First-principles data

- dissociative electron attachment to gas-phase ZrClBr2 yielding ZrBr2⁻ + Cl: r2SCAN-D4//ωB97X-D3(BJ) (remark: not checked against measurements; a ground state's spin is unsure) thermodynamic threshold energy at 0 K 4.07 eV
- gas-phase reaction e + RuCl2(CO)3 → CO⁺ + RuCl2(CO)2 + 2e: B2GP-PLYP-D3(BJ)//ωB97X-D3(BJ) (remark: not checked against measurements) thermodynamic threshold energy at 0 K 15.47 eV
- gas-phase ion-pair formation e⁻ + AsMe3 → AsMe2⁺ + CH3⁻ + e⁻: ωB97M-V//ωB97X-D3(BJ) (remark: not checked against measurements) thermodynamic threshold energy at 0 K 10.45 eV
- gas-phase dissociative electron attachment e⁻ + WCp(CO)2(NO) → WCp(CO)2⁻ + NO: B2GP-PLYP-D3(BJ)//ωB97X-D3(BJ) (remark: not checked against measurements; a ground state's spin is unsure) thermodynamic threshold energy at 0 K 2.91 eV
- the gas-phase dissociative electron attachment e⁻ + Ir(C5Me5)(cod) → Ir(C5Me5)⁻ + cod, cod: 1,5-cyclooctadiene: PBE0-D3(BJ)//ωB97X-D3(BJ) (remark: not checked against measurements) thermodynamic threshold energy at 0 K 4.43 eV
- dipolar dissociation (DD) channel e⁻ + ReO(OH) → [OH]⁻ + [ReO]⁺ + e⁻ (gas phase): B2GP-PLYP-D3(BJ)//ωB97X-D3(BJ) (remark: not checked against measurements; a ground state's spin is unsure) thermodynamic threshold energy at 0 K 12.10 eV
- dissociative electron attachment to gas-phase SeI2 yielding SeI⁻ + I: r2SCAN-D4//ωB97X-D3(BJ) (remark: not checked against measurements) thermodynamic threshold energy at 0 K -0.84 eV
- the gas-phase dissociative electron attachment e⁻ + PH2Ph → PHPh + H⁻: B2GP-PLYP-D3(BJ)//ωB97X-D3(BJ) (remark: not checked against measurements) thermodynamic threshold energy at 0 K 2.72 eV
- gas-phase reaction e + W(OH)3 → OH⁺ + W(OH)2 + 2e: ωB97M-V//ωB97X-D3(BJ) (remark: not checked against measurements; a ground state's spin is unsure) thermodynamic threshold energy at 0 K 17.06 eV
- electron attachment to an isolated C3F3 molecule with dissociation into neutral CF2 and the C2F⁻ anion, parent molecule: trifluoropropargyl radical: PBE0-D3(BJ)//ωB97X-D3(BJ) (remark: not checked against measurements) thermodynamic threshold energy at 0 K 1.40 eV
- the gas-phase dissociative electron attachment e⁻ + AlMe2(NH2) → AlMe2⁻ + NH2: CCSD(T)//ωB97X-D3(BJ) (remark: not checked against measurements) thermodynamic threshold energy at 0 K 3.73 eV
- gas-phase dissociative electron attachment e⁻ + SnCl2(NCMe) → SnCl2⁻ + MeCN, NCMe: acetonitrile: CCSD(T)//ωB97X-D3(BJ) (remark: not checked against measurements) thermodynamic threshold energy at 0 K -1.00 eV
- gas-phase ion-pair formation e⁻ + Si(NMe2)2(OMe) → Si(NMe2)2⁺ + OCH3⁻ + e⁻: ωB97M-V//ωB97X-D3(BJ) (remark: not checked against measurements) thermodynamic threshold energy at 0 K 8.83 eV
- gas-phase ion-pair formation e⁻ + AlH(iBu) → Al(iBu)⁺ + H⁻ + e⁻: B2GP-PLYP-D3(BJ)//ωB97X-D3(BJ) (remark: not checked against measurements) thermodynamic threshold energy at 0 K 8.62 eV
- the gas-phase dissociative electron attachment e⁻ + Hf(OH)2 → Hf(OH) + OH⁻: CCSD(T)//ωB97X-D3(BJ) (remark: not checked against measurements) thermodynamic threshold energy at 0 K 3.89 eV
- S⁻ production by DEA to gas-phase WSCl with WCl as the neutral fragment: r2SCAN-D4//ωB97X-D3(BJ) (remark: not checked against measurements) thermodynamic threshold energy at 0 K 3.53 eV
- process MoOClI(g) + e⁻ → MoOI(g) + Cl⁺(g) + 2e⁻: CCSD(T)//ωB97X-D3(BJ) (remark: not checked against measurements; some of this molecule's thresholds have a large triples correction) thermodynamic threshold energy at 0 K 17.31 eV
- CoCl⁻ formation from gaseous CoCl(CO) by electron-induced dipolar dissociation with loss of CO⁺: ωB97M-V//ωB97X-D3(BJ) (remark: not checked against measurements) thermodynamic threshold energy at 0 K 14.42 eV
- gas-phase dissociative ionization e⁻ + SiCl(OMe)3 → Si(OMe)3⁺ + Cl + 2 e⁻: B2GP-PLYP-D3(BJ)//ωB97X-D3(BJ) (remark: not checked against measurements) thermodynamic threshold energy at 0 K 11.09 eV
- gas-phase dissociative ionization e⁻ + YH(vinyl)2 → YH(vinyl)⁺ + C2H3 + 2 e⁻: CCSD(T)//ωB97X-D3(BJ) (remark: not checked against measurements) thermodynamic threshold energy at 0 K 9.30 eV
- gas-phase DEA channel MnBr(CO) + e⁻ → MnBr⁻ + CO: r2SCAN-D4//ωB97X-D3(BJ) (remark: not checked against measurements) thermodynamic threshold energy at 0 K -0.21 eV
- the gas-phase ion-pair formation e⁻ + GeCl2(NEt2) → GeCl2⁻ + NEt2⁺ (rearranged) + e⁻: B2GP-PLYP-D3(BJ)//ωB97X-D3(BJ) (remark: not checked against measurements) thermodynamic threshold energy at 0 K 4.96 eV
- gas-phase dissociative electron attachment e⁻ + AsCl2(SMe) → AsCl(SMe) + Cl⁻: ωB97M-V//ωB97X-D3(BJ) (remark: not checked against measurements) thermodynamic threshold energy at 0 K -0.39 eV
- Cl⁻ production by DEA to gas-phase AlCl3 with AlCl2 as the neutral fragment: r2SCAN-D4//ωB97X-D3(BJ) (remark: not checked against measurements) thermodynamic threshold energy at 0 K 1.29 eV